DFT results

compound  symmetry  case  method  result
Ti2CuAu  P4mm  -  r2SCAN meta-GGA  volume 15.5 Å³ per atom
RuZr5  C2/m, no. 12  Ru-99 Moessbauer spectrometry  r2SCAN meta-GGA  isomer shift against Ru metal (Ru) 0.02 mm/s; quadrupole coupling (Ru) -0.47 mm/s; field gradient Vzz (Ru) -6.04 ×10²¹ V/m²; field gradient's asymmetry (Ru) 0.63
OsLiO3  R-3c, no. 167  -  r2SCAN meta-GGA  quadrupole coupling size (O) 5.29 MHz; highest NQR line (O) 1.57 MHz
Rb3O2F2  Immm, no. 71  -  r2SCAN shifted to the HSE06 gap  refractive index at long wavelengths 1.45; electronic permittivity 2.09; refractive index at 589 nm 1.45; birefringence at long wavelengths 0.087; birefringence at 589 nm 0.093; Abbe number 65